Simulation summary

| Formula | Symmetry | Case | Functional | Remark | Result | measured |
|---|---|---|---|---|---|---|
| orthorhombic VWS4 | Amm2 | - | HSE06+D3(BJ) | doubtful | minimum optical phonon frequency ω_min at the Γ point (imaginary modes negative) 43.36 cm^-1 | - |
| rhombohedral NiPt | R-3m | +2.25% biaxial strain in the (10-10) plane | HSE06 | - | calculated E_g 0.00 eV | unstrained Pt0.5Ni0.5 (alloy, disordered fcc, Fm-3m): band gap 0 eV (a metal, no gap) |